Simulation summary

We ran r²SCAN on CaMnCoAs2 (space group Cm) and found that its plasma frequency is 1.99 eV, its rms Fermi velocity is 3.08 ×10⁵ m/s, its resistivity times mean free path is 40.6 ×10⁻¹⁶ Ω m², its lowest plasma frequency is 1.22 eV, its highest plasma frequency is 2.66 eV and its resistivity times mean free path along best axis is 26.3 ×10⁻¹⁶ Ω m².
We ran r²SCAN on Ag3Zn2In (space group Pmmn) and found that its plasma frequency is 7.48 eV, its rms Fermi velocity is 12.3 ×10⁵ m/s, its resistivity times mean free path is 11.4 ×10⁻¹⁶ Ω m², its lowest plasma frequency is 6.95 eV, its highest plasma frequency is 8.26 eV and its resistivity times mean free path along best axis is 9.65 ×10⁻¹⁶ Ω m².
We ran r²SCAN on Ti4NbCo5 (space group P4/mmm) and found that its plasma frequency is 3.80 eV, its rms Fermi velocity is 3.46 ×10⁵ m/s, its resistivity times mean free path is 13.9 ×10⁻¹⁶ Ω m², its lowest plasma frequency is 2.84 eV, its highest plasma frequency is 4.19 eV and its resistivity times mean free path along best axis is 11.6 ×10⁻¹⁶ Ω m².
We ran r²SCAN on Zr2Ti3Co2 (space group C2/m) and found that its plasma frequency is 2.98 eV, its rms Fermi velocity is 2.36 ×10⁵ m/s, its resistivity times mean free path is 14.0 ×10⁻¹⁶ Ω m², its lowest plasma frequency is 2.51 eV, its highest plasma frequency is 3.26 eV and its resistivity times mean free path along best axis is 12.1 ×10⁻¹⁶ Ω m².
When Zr3Mn (space group Cmcm) is calculated with r²SCAN, the plasma frequency is 2.29 eV, the rms Fermi velocity is 1.98 ×10⁵ m/s, the resistivity times mean free path is 20.2 ×10⁻¹⁶ Ω m², the lowest plasma frequency is 1.66 eV, the highest plasma frequency is 3.19 eV and the resistivity times mean free path along best axis is 11.0 ×10⁻¹⁶ Ω m².
We ran r²SCAN on La8NiAg2 (space group C2/m) and found that its plasma frequency is 2.26 eV, its rms Fermi velocity is 2.67 ×10⁵ m/s, its resistivity times mean free path is 27.8 ×10⁻¹⁶ Ω m², its lowest plasma frequency is 1.99 eV, its highest plasma frequency is 2.62 eV and its resistivity times mean free path along best axis is 22.3 ×10⁻¹⁶ Ω m².
We ran r²SCAN on Ag8Te (space group I4/mmm) and found that its plasma frequency is 4.68 eV, its rms Fermi velocity is 7.58 ×10⁵ m/s, its resistivity times mean free path is 17.9 ×10⁻¹⁶ Ω m², its lowest plasma frequency is 4.56 eV, its highest plasma frequency is 4.74 eV and its resistivity times mean free path along best axis is 17.8 ×10⁻¹⁶ Ω m².
When La2CoPd3Ge4 (space group P4mm) is calculated with r²SCAN, the plasma frequency is 3.81 eV, the rms Fermi velocity is 4.12 ×10⁵ m/s, the resistivity times mean free path is 14.9 ×10⁻¹⁶ Ω m², the lowest plasma frequency is 2.12 eV, the highest plasma frequency is 4.42 eV and the resistivity times mean free path along best axis is 11.3 ×10⁻¹⁶ Ω m².